First-principles data

H abstraction from adsorbed AlH₃(N(CH₃)₃) to give adsorbed AlH₂(N(CH₃)₃) and adsorbed H on Ir(111) with 6.8 Cl nm⁻² preadsorbed (surface cell area 1.03 nm²) was studied in harmonic transition-state theory on RPBE//rev-vdW-DF2 (remark: an adsorbed state may be short-lived; it may split as it lands; the saddle has no imaginary mode on a rigid slab; may be too fast, as any rise to the separated fragments isn't counted), where its 200 °C forward rate constant, log10(k/s⁻¹) equals 11.0, its 300 °C forward rate constant, log10(k/s⁻¹) equals 11.3 and its 400 °C forward rate constant, log10(k/s⁻¹) equals 11.5.

the loss of one H atom from adsorbed CH₂C to the Al/Ru-terminated RuAl(110) surface, leaving CHC* and H* was studied in harmonic transition-state theory on r2SCAN+rVV10//rev-vdW-DF2 (remark: the same calculation in rev-vdW-DF2 missed its lab check on barriers; the slab's lower magnetic state isn't used), where its 200 °C forward rate constant, log10(k/s⁻¹) equals 6.6, its 300 °C forward rate constant, log10(k/s⁻¹) equals 7.8, its 400 °C forward rate constant, log10(k/s⁻¹) equals 8.7 and its lg(k_rev/s⁻¹) at 300 °C, site-normalised, unit coverages equals 5.5.

the reaction Rh(acac)(cod)* → Rh(CH3C(O)CHC(CH2)O)(cod)* + H* on Rh(211) precovered with 11.2 B per nm² (1.78 nm² cell, acac: acetylacetonate, cod: 1,5-cyclooctadiene) was studied in harmonic transition-state theory on optB88-vdW//rev-vdW-DF2 (remark: the same calculation in rev-vdW-DF2 missed its lab check on clean surfaces' barriers; the surface itself rearranges; may be too fast, as any rise to the separated fragments isn't counted), where its 200 °C forward rate constant, log10(k/s⁻¹) equals 7.5, its 300 °C forward rate constant, log10(k/s⁻¹) equals 8.4, its 400 °C forward rate constant, log10(k/s⁻¹) equals 9.0 and its log10 of the reactive uptake coefficient per gas-surface collision at T = 300 °C equals 0.0.

cleavage of hydrogen from surface-bound CNH₂, with CNH and H both staying adsorbed, on NiAl(100) terminated by aluminum was studied in harmonic transition-state theory on r2SCAN+rVV10//rev-vdW-DF2 (remark: the same calculation in rev-vdW-DF2 missed its lab check on barriers), where its 200 °C forward rate constant, log10(k/s⁻¹) equals 2.7, its 300 °C forward rate constant, log10(k/s⁻¹) equals 4.6, its 400 °C forward rate constant, log10(k/s⁻¹) equals 5.8 and its lg(k_rev/s⁻¹) at 300 °C, site-normalised, unit coverages equals -5.2.

Within harmonic transition-state theory on optB88-vdW//rev-vdW-DF2, the reaction (CH3)3CNH2* → CH3C(CH2)(CH3)NH2* + H* on Mo(110) precovered with 10.7 F per nm² (1.12 nm² cell) (remark: the same calculation in rev-vdW-DF2 missed its lab check on clean surfaces' barriers; the layer rearranges into a higher form than its reference, and a lower one may exist; the layer has a lower arrangement that the search missed; may be too fast, as any rise to the separated fragments isn't counted) is found to have a 200 °C forward rate constant, log10(k/s⁻¹) of 2.2, a 300 °C forward rate constant, log10(k/s⁻¹) of 3.9 and a 400 °C forward rate constant, log10(k/s⁻¹) of 5.1.

the reaction CH3OH* → CH2OH* + H* on Ru(10-15) precovered with 1.8 (Cp) per nm² (1.69 nm² cell) was studied in harmonic transition-state theory on r2SCAN+rVV10//rev-vdW-DF2 (remark: the same calculation in rev-vdW-DF2 missed its lab check on clean surfaces' barriers; the barrier may be too high, as the path starts above the reactants' lowest state), where its 200 °C forward rate constant, log10(k/s⁻¹) equals 6.9, its 300 °C forward rate constant, log10(k/s⁻¹) equals 7.7, its 400 °C forward rate constant, log10(k/s⁻¹) equals 8.3 and its lg(k_rev/s⁻¹) at 300 °C, site-normalised, unit coverages equals 3.1.

AlCl₃* + CuI* -> AlCl₃I* + Cu* on Al/Cu-terminated θ CuAl₂ (101) was studied in harmonic transition-state theory on r2SCAN+rVV10//rev-vdW-DF2 (remark: the same calculation in rev-vdW-DF2 missed its lab check on barriers; only an estimate, as no saddle converged; further bonds break past the saddle), where its log10 of the forward rate coefficient in s⁻¹ per surface site at 200 °C, for unit coverages of the reactants equals 1.7, its log10 of the forward rate coefficient in s⁻¹ per surface site at 300 °C, for unit coverages of the reactants equals 3.6, its log10 of the forward rate coefficient in s⁻¹ per surface site at 400 °C, for unit coverages of the reactants equals 4.9 and its lg(k_rev/s⁻¹) at 300 °C, site-normalised, unit coverages equals 11.0.

the reaction Ti(CH3CH(CH3)O)2* + H* → Ti(CH3CH(CH3)O)* + CH3CH(CH3)OH* on Si/Ti-terminated C54-TiSi2(131) (axes a < b < c) was studied in harmonic transition-state theory on RPBE//rev-vdW-DF2 (remark: no saddle was found on the path), where its log10 of the forward rate coefficient in s⁻¹ per surface site at 200 °C, for unit coverages of the reactants equals -8.5, its log10 of the forward rate coefficient in s⁻¹ per surface site at 300 °C, for unit coverages of the reactants equals -4.6, its log10 of the forward rate coefficient in s⁻¹ per surface site at 400 °C, for unit coverages of the reactants equals -1.8 and its lg(k_rev/s⁻¹) at 300 °C, site-normalised, unit coverages equals 8.4.

Within harmonic transition-state theory on optB88-vdW//rev-vdW-DF2, the reaction Sc(Me-amd)Cp2* → ScCp2* + Me-amd* on Al/Sc-terminated Al3Sc(111) precovered with 2.0 Me-amd per nm² (2.03 nm² cell, Me-amd: N,N'-dimethylacetamidinate) (remark: the same calculation in rev-vdW-DF2 missed its lab check on clean surfaces' barriers; may be too fast, as any rise to the separated fragments isn't counted) is found to have a 200 °C forward rate constant, log10(k/s⁻¹) of -16.9, a 300 °C forward rate constant, log10(k/s⁻¹) of -12.3, a 400 °C forward rate constant, log10(k/s⁻¹) of -9.1 and a decadic logarithm of the reactive sticking coefficient at 300 °C in the absence of blocking by the layer of -21.8.

the reaction SiH2Br* → SiH2* + Br* on Si-terminated HfSi(210) (axes b < c < a) was studied in harmonic transition-state theory on optB88-vdW//rev-vdW-DF2 (remark: the same calculation in rev-vdW-DF2 missed its lab check on barriers), where its 200 °C forward rate constant, log10(k/s⁻¹) equals 8.4, its 300 °C forward rate constant, log10(k/s⁻¹) equals 9.1, its 400 °C forward rate constant, log10(k/s⁻¹) equals 9.6 and its lg(k_rev/s⁻¹) at 300 °C, site-normalised, unit coverages equals 5.9.

CH₂C(CH)CH₂* → CH₂CCH* + CH₂* on Hf/N-terminated HfN(100) was studied in harmonic transition-state theory on r2SCAN+rVV10//rev-vdW-DF2 (remark: the same calculation in rev-vdW-DF2 missed its lab check on barriers), where its 200 °C forward rate constant, log10(k/s⁻¹) equals -4.5, its 300 °C forward rate constant, log10(k/s⁻¹) equals -1.3, its 400 °C forward rate constant, log10(k/s⁻¹) equals 0.9 and its lg(k_rev/s⁻¹) at 300 °C, site-normalised, unit coverages equals 3.8.

Within harmonic transition-state theory on optB88-vdW//rev-vdW-DF2, Ta(CH₃O)(NH₂)(ads) → Ta(CH₃O)(ads) + NH₂(ads) on ε-TaN(101̄1) (N termination) (remark: the same calculation in rev-vdW-DF2 missed its lab check on barriers) is found to have a 200 °C forward rate constant, log10(k/s⁻¹) of 6.2, a 300 °C forward rate constant, log10(k/s⁻¹) of 7.4, a 400 °C forward rate constant, log10(k/s⁻¹) of 8.3 and a lg(k_rev/s⁻¹) at 300 °C, site-normalised, unit coverages of 6.1.

the reaction SiHCl3* → SiCl3* + H* on Si-terminated CoSi2(111) precovered with 2.7 Me-amd per nm² (1.49 nm² cell, Me-amd: N,N'-dimethylacetamidinate) was studied in harmonic transition-state theory on optB88-vdW//rev-vdW-DF2 (remark: the same calculation in rev-vdW-DF2 missed its lab check on clean surfaces' barriers; the layer has a lower arrangement that the search missed; the barrier may be too low, as DFT didn't follow the whole path; may be too fast, as any rise to the separated fragments isn't counted), where its 200 °C forward rate constant, log10(k/s⁻¹) equals 9.5, its 300 °C forward rate constant, log10(k/s⁻¹) equals 10.1, its 400 °C forward rate constant, log10(k/s⁻¹) equals 10.6 and its decadic logarithm of the reactive sticking coefficient at 300 °C in the absence of blocking by the layer equals -1.2.

Within harmonic transition-state theory on optB88-vdW//rev-vdW-DF2, the reaction Pt(CH2CHCH2)* → Pt(CH2CCH2)* + H* on Pt(111) (remark: the same calculation in rev-vdW-DF2 missed its lab check on barriers) is found to have a 200 °C forward rate constant, log10(k/s⁻¹) of 1.5, a 300 °C forward rate constant, log10(k/s⁻¹) of 3.5, a 400 °C forward rate constant, log10(k/s⁻¹) of 4.9 and a lg(k_rev/s⁻¹) at 300 °C, site-normalised, unit coverages of 5.6.

the reaction Co(iPr-amd)2* + O* → Co(iPr-amd)* + CH3CH(CH3)NC(CH3)(O)NCH(CH3)CH3* on Co(0001) (iPr-amd: N,N'-diisopropylacetamidinate) was studied in harmonic transition-state theory on RPBE//rev-vdW-DF2 (remark: close to its periodic image, so may depend on the cell's size; the barrier may be too low, as DFT didn't follow the whole path; the barrier may be far too high, as the path may not begin at the reactant's lowest pose; only an estimate, as no saddle converged), where its log10 of the forward rate coefficient in s⁻¹ per surface site at 200 °C, for unit coverages of the reactants equals -32.0, its log10 of the forward rate coefficient in s⁻¹ per surface site at 300 °C, for unit coverages of the reactants equals -24.8, its log10 of the forward rate coefficient in s⁻¹ per surface site at 400 °C, for unit coverages of the reactants equals -19.8 and its lg(k_rev/s⁻¹) at 300 °C, site-normalised, unit coverages equals -16.4.

the reaction Al(C2H5)(Cp)* → Al(C2H5)* + (Cp)* on Al-terminated Ni2Al3(10-11) was studied in harmonic transition-state theory on r2SCAN+rVV10//rev-vdW-DF2 (remark: the same calculation in rev-vdW-DF2 missed its lab check on barriers; an adsorbate's ring lies on the surface, and has nearly left its metal; the saddle has no imaginary mode on a rigid slab), where its 200 °C forward rate constant, log10(k/s⁻¹) equals 11.8, its 300 °C forward rate constant, log10(k/s⁻¹) equals 11.9 and its 400 °C forward rate constant, log10(k/s⁻¹) equals 12.0.

Within harmonic transition-state theory on rev-vdW-DF2, SiH₂I₂(ads) → SiH₂I(ads) + I(ads) on Si-terminated tetragonal MoSi₂(112), C₆H₆-precovered at 1.8 nm⁻² (surface cell area 1.65 nm²) (remark: this method missed its lab check on clean surfaces' barriers) is found to have a 200 °C forward rate constant, log10(k/s⁻¹) of 8.9, a 300 °C forward rate constant, log10(k/s⁻¹) of 9.5, a 400 °C forward rate constant, log10(k/s⁻¹) of 9.9 and a decadic logarithm of the reactive sticking coefficient at 300 °C in the absence of blocking by the layer of -1.5.

the decomposition of surface-bound SiH₃Cl to surface-bound SiH₃ and Cl on Si-terminated PtSi(011) (b < a < c) bearing an Si precoverage of 15.8 per nm² (surface cell area 1.58 nm²) was studied in harmonic transition-state theory on optB88-vdW//rev-vdW-DF2 (remark: the same calculation in rev-vdW-DF2 missed its lab check on clean surfaces' barriers; the search may have missed a lower arrangement of the layer), where its 200 °C forward rate constant, log10(k/s⁻¹) equals 5.6, its 300 °C forward rate constant, log10(k/s⁻¹) equals 6.6, its 400 °C forward rate constant, log10(k/s⁻¹) equals 7.3 and its log10 of the reactive uptake coefficient per gas-surface collision at T = 300 °C equals -4.7.

the surface reaction SiH₃CH₃(ads) → SiH₂CH₃(ads) + H(ads) on Co/Si-terminated CoSi(100) initially covered with 8.5 Cl adatoms per nm² (surface cell area 1.17 nm²) was studied in harmonic transition-state theory on rev-vdW-DF2 (remark: this method missed its lab check on clean surfaces' barriers; the surface itself rearranges), where its 200 °C forward rate constant, log10(k/s⁻¹) equals 0.7, its 300 °C forward rate constant, log10(k/s⁻¹) equals 2.4, its 400 °C forward rate constant, log10(k/s⁻¹) equals 3.6 and its decadic logarithm of the reactive sticking coefficient at 300 °C in the absence of blocking by the layer equals -10.1.

Within harmonic transition-state theory on rev-vdW-DF2, the reaction Ti(N(CH3)2)2Cl2* → Ti(CH3NCH2)(N(CH3)2)Cl2* + H* on Al-terminated γ-TiAl(110) precovered with 3.7 N(CH3)2 per nm² (surface cell area 1.37 nm²) (remark: this method missed its lab check on clean surfaces' barriers; the program warned about an electronic state; no saddle was found on the path; may be too fast, as any rise to the separated fragments isn't counted) is found to have a 200 °C forward rate constant, log10(k/s⁻¹) of -2.7, a 300 °C forward rate constant, log10(k/s⁻¹) of 0.3, a 400 °C forward rate constant, log10(k/s⁻¹) of 2.4 and a decadic logarithm of the reactive sticking coefficient at 300 °C in the absence of blocking by the layer of -12.8.